crystal & functional & remark & substitutional Mg energy relative to the most stable Mg site there [eV] & energy difference between the substitutional Mg–vacancy pair on Cu sites and the most stable state of Mg there [eV] & energy of the Mg interstitial/interstitialcy relative to the lowest-energy Mg configuration there [eV] \\
\hline
Mg diffusion in fcc Cu along the Σ3 (112) symmetric tilt grain boundary with tilt axis [1$\bar{1}$0] & PBEsol & the same calculation in r2SCAN missed its lab check & 0.00 & 0.62 & 1.13 \\